First-principles data

Within r2SCAN with HSE06 band edges, interstitial W in zinc-blende AlAs in F-43m (in the growth that favours it most, with chemical potentials relative to the elements of 0 eV for W) (remark: a lower state may be missing; not checked against measurements) is found to have an E$_{form}$ at the VBM (q = +2) of 2.64 eV, an E$_{form}$ at the VBM (q = +1) of 3.22 eV, an E$_{form}$ at the VBM (q = 0) of 4.35 eV and an energy of defect formation with the Fermi level at the gap centre of 4.27 eV. The reaction O-H* + SiH(NMe2)3 → O-SiH(NMe2)2* + HNMe2 (SiH(NMe2)3 = tris(dimethylamino)silane) at a full inhibitor layer of (dimethylamino)trimethylsilane (bound by SiMe3(NMe2) + H* → SiC3H9* + C2H7N; 2.8 per nm²) on amorphous SiO$_{2}$ surface bearing 4.1 OH groups per nm² (1.45 nm² cell) was studied in optB88-vdW//r2SCAN+rVV10 (remark: not checked against measurements; one patch of a glass that a learned potential made; the by-product is still bonded; the slab has a lower form), where its ΔE (separated reactants → intermediate with by-product still attached) equals 1.19 eV. Within r²SCAN, oxygen vacancy in low-density amorphous InGaZnO$_{4}$ (5.53 g/cm³) (mean over O sites bonded to 3 Ga) (remark: a learned potential made the glass; not checked against measurements) is found to have an energy relative to the average O site, charge +2 of 0.45 eV. The reaction N-H* + SiMe3(NEt2) → N-SiMe3* + HNEt2 (SiMe3(NEt2) = (diethylamino)trimethylsilane) on amorphous Si$_{3}$N$_{4}$, surface groups: 4.3 NH$_{2}$/nm² + 4.3 NH/nm² (1.16 nm² cell, gas at 10 Pa) was studied in transition-state theory on r2SCAN+rVV10 (remark: not checked against measurements; its edge-sharing tetrahedra may be unusually reactive; one patch of a glass that a learned potential made; the slab has a lower form), where its Arrhenius desorption energy E$_{des}$ of the gaseous product, T = 250 °C equals 0.50 eV, its log10 A (s⁻¹) for desorption of the gaseous product at 250 °C equals 17.1 and its common logarithm of k$_{des}$ in s⁻¹ for the volatile product at 250 °C equals 12.2. Within r2SCAN-D4//ωB97X-D3(BJ), the gas-phase ion-pair formation e⁻ + SiHFCl → SiFCl⁺ + H⁻ + e⁻ (remark: not checked against measurements) is found to have a thermochemical threshold at 0 K of 11.25 eV. Within ωB97M-V without VV10//ωB97X-D3(BJ), gaseous Si(O)H2 (name: dihydridooxosilicon) is found to have a molecular dipole moment of 3.84 D. solid Mn(C14H23)2 (C14H23 has SMILES CC(C)c1cc(C(C)C)c(C(C)C)[cH-]1) (molecular crystal, space group P-1, 1 formula unit per primitive cell) was studied in r2SCAN+rVV10//rev-vdW-DF2 (remark: the same calculation in rev-vdW-DF2 missed its lab check on differences between like compounds), where its static energy of sublimation ΔE$_{sub}$, phonons and molecular vibrations excluded equals 154.2 kJ mol⁻¹ and its heat of sublimation at 298 K (approximated as static energy − 2RT) equals 149.2 kJ mol⁻¹. A C atom (bonded to 2 H and 2 C; one of 2 alike) of intact adsorbed Ru(EtCp)2 on Mo(110) (clean surface) (coverage 0.89 per nm²) was studied in RPBE ΔSCF on r2SCAN+rVV10 geometries (remark: not checked against measurements; partly dissociated, with a bond stretched by over 18%), where its core-level C 1s binding-energy shift (relative to C bonded to 2 H and 2 C in gaseous Ru(EtCp)2, after adding the adsorbate-free surface's work function) equals -0.45 eV. a pair of neutral Ar and Tl atoms in vacuum (lowest electronic state found) was studied in scalar-relativistic r2SCAN, where its highest occupied molecular orbital (HOMO) energy at r = 0.3 Å equals -3.06 eV, its highest occupied molecular orbital (HOMO) energy at r = 0.35 Å equals -3.02 eV, its highest occupied molecular orbital (HOMO) energy at r = 0.4 Å equals -2.44 eV, its highest occupied molecular orbital (HOMO) energy at r = 0.45 Å equals -2.12 eV, its highest occupied molecular orbital (HOMO) energy at r = 0.5 Å equals -2.25 eV and its highest occupied molecular orbital (HOMO) energy at r = 0.6 Å equals -3.55 eV. Within ωB97X-D3(BJ), the gas-phase reaction Mo(CO)5 + B(OH)(OSiH3)2 → MoH(OB(OSiH3)2)(CO)5 (second reactant: a molecular model of boron's hydroxyl; surface modeled: silica) (remark: the product's new H bridges the metal and a ligand's carbon) is found to have a net atomic charge of Mo in the product from Hirshfeld population analysis of 0.36 e. Within HSE06-D3(BJ)//r2SCAN+rVV10, the reaction Zr* + 4 F* + 3 CH4(g) → Zr vacancy + ZrF(CH3)3(g) + 3 HF(g) at a top Zr atom (originally bonded to 6 F) on β-ZrF$_{4}$($\bar{1}$11) slab (1.80 nm² cell) (remark: r2SCAN+rVV10 missed its lab check on which materials etch) is found to have a ΔE$_{rxn}$ per atom removed (overall reaction) of 9.48 eV. a polar orthorhombic Hf$_{0.5}$Zr$_{0.5}$O$_{2}$(001) thin film (space group Pca2_1) with cobalt-terminated CoSi$_{2}$(001) top and bottom electrodes shorted together (8 cation planes thick, ordered alloy, fluorite-type CoSi2 strained to fit the film, abrupt single-domain model, polarization counted from cubic fluorite, polarized from bottom to top, with one O vacancy in the outermost layer at the bottom interface, one per 53 Å², neutral cell, planes counted from the interface that the polarization points away from) was studied in r2SCAN+rVV10 (remark: not checked against measurements; the electrode is strained by up to 5.1%), where its defect-induced band-edge shift in cation plane 1 (referenced to E$_{F}$) equals -0.16 eV, its defect-induced band-edge shift in cation plane 2 (referenced to E$_{F}$) equals -0.13 eV, its defect-induced band-edge shift in cation plane 3 (referenced to E$_{F}$) equals -0.13 eV, its defect-induced band-edge shift in cation plane 4 (referenced to E$_{F}$) equals -0.09 eV, its defect-induced band-edge shift in cation plane 5 (referenced to E$_{F}$) equals -0.07 eV and its defect-induced band-edge shift in cation plane 6 (referenced to E$_{F}$) equals -0.04 eV. The removal of one surface atom as SnCl4(g) on HCl/SnO$_{2}$(110) (rutile, 3.1 molecules nm⁻² adsorbed on the clean surface) (1.29 nm² cell) was studied in RPBE//r2SCAN+rVV10 (remark: not checked against measurements; an upper bound; sensitive to the slab's thickness), where its removal energy at the easiest site found, with any ligands taken from the surface equals 3.91 eV. An O atom (bonded to 3 Ga at 1.86 to 1.91 Å) in amorphous Ga-Zn oxide (Ga:Zn = 5:1) (defect-free, quenched sample 2) was studied in r²SCAN (remark: such values missed their lab check; a learned potential made the glass), where its ¹⁷O C_Q equals 5.73 MHz and its η$_{Q}$ equals 0.68. oxygen vacancy in 1:4:1 amorphous In-Ga-Zn oxide (In:Ga:Zn cation ratio) (174-atom sample no. 7, Fermi level at the conduction band minimum, against ½O2) was studied in HISS (remark: a learned potential made the glass; not checked against measurements), where its sum of the lowest formation energy and the long-range migration barrier, charge +2 equals 5.69 eV. The V$_{\mathrm{Si}}$-In$_{\mathrm{Si}}$ associate in Si (silicon) (net spin 0 μB at charge +1 and 1 μB at charge 0) was studied in HISS (remark: it has rearranged away from the named sites), where its total mass-weighted distortion ΔQ (+1/0) equals 0.84 amu^½ Å and its largest shift in atomic position between the relaxed +1 and 0 charge states equals 0.03 angstrom. Within r²SCAN, cleavage along the (311) plane of CoSi$_{2}$ (cobalt disilicide) in Fm$\bar{3}$m, cubic (fluorite-type structure, cut between atomic planes 0.40 Å apart, with Co outermost on one side and Si on the other) (remark: may be of another magnetic state; r2SCAN probably overstates the clean faces' magnetism) is found to have a traction at a rigid opening displacement of 0.15 Å of 18.1 GPa, a traction at a rigid opening displacement of 0.3 Å of 27.5 GPa, a traction at a rigid opening displacement of 0.45 Å of 31.1 GPa, a traction at a rigid opening displacement of 0.51 Å of 31.4 GPa, a traction at a rigid opening displacement of 0.6 Å of 31.1 GPa and a traction at a rigid opening displacement of 0.8 Å of 28.5 GPa. Within TASK on r2SCAN geometries, crystalline Si$_{3}$Ge (P-4m2) with 2.5×10²⁰ cm⁻³ of B impurities at 0.694% Si-site occupancy (ordered alloy, periodic array of neutral dopants, site beside 4 Si, at the undoped r2SCAN lattice, site symmetry -42m, no spin-orbit coupling) (remark: not checked against measurements; another form is close in energy, and other methods may prefer it) is found to have an energy of the conduction valley at 0.33 of the way from Γ to Z relative to the band edge (undoped host) of 0.254 eV and a change on doping in the energy of the conduction valley at 0.33 of the way from Γ to Z relative to the band edge of 0.012 eV. CH$_{2}$CHCHCH$_{2}$* → CH$_{2}$CHCCH$_{2}$* + H* on Ir(111) was studied in RPBE//rev-vdW-DF2 (remark: not checked against measurements), where its reaction energy with each species adsorbed separately equals -0.27 eV. An O atom (bonded to 2 Ga and 1 Zn; 3.23 Å from the defect) at interstitial H (charge -1; as a hydroxyl; nearest metals Zn at 2.4 Å, Ga at 2.4 Å, Zn at 2.6 Å, Ga at 2.9 Å and Zn at 3.2 Å) in amorphous 1:3:6 indium-gallium-zinc oxide was studied in LAK on r2SCAN geometries (remark: such values missed their lab check; a learned potential made the glass; it may ionize in a larger cell; metals trap two of the electrons, and in HSE06 such forms are almost never as stable as charge +1), where its ¹⁷O C_Q equals 5.75 MHz. Within r²SCAN, the C-F pair (interstitial C and F on Cu's site) in Cu in Fm-3m (108-site supercell) (remark: not checked against measurements; only an order of magnitude, with no vibrational entropy) is found to have a log₁₀ K$_{pair}$ at 100 °C (dilute-limit equilibrium ratio of pair concentration to the product of isolated-solute concentrations, all per host atom) of 3.2 and a log₁₀ K$_{pair}$ at 400 °C (dilute-limit equilibrium ratio of pair concentration to the product of isolated-solute concentrations, all per host atom) of 1.8. Within r²SCAN, Si on C's site next to interstitial O in 4H-SiC in P63mc (4H polytype, charge +2, C1 symmetry, local vibrational mode: the 2nd highest of 5, mostly of atoms other than the defect's O and Si, in a phonon gap) (remark: its lab check passed, but had no case like this) is found to have a harmonic ¹⁶O → ¹⁸O isotope shift for the defect O atom of -1.8 cm^-1 and a harmonic vibrational frequency shift on substituting ³⁰Si for the defect's ²⁸Si of -0.7 cm^-1. a tetragonal P4mm BaTiO$_{3}$(001) slab between two Ir-terminated IrAl(001) contacts held at the same potential (17 cation planes thick, ending in BaO, CsCl-type IrAl strained to fit the film, abrupt single-domain model) was studied in PBEsol on r2SCAN+rVV10 geometries (remark: not checked against measurements; the electrode is strained by up to 6.2%; carriers spilled into the film in r2SCAN+rVV10, so barriers and fields reflect a pinned band edge, not the interface), where its out-of-plane electric field in the film (negative when opposite to the polarization) equals 2.6 MV/cm. Within r2SCAN+rVV10, the etch step *RuO2F + *F → RuO2F2(g) (the Ru is an adatom, and takes F from the terrace) on Ru(0001) + 1.0 F nm⁻² (terrace) (1.01 nm² cell) is found to have a Bader charge of the reacting F atom at the transition state of -0.67 e.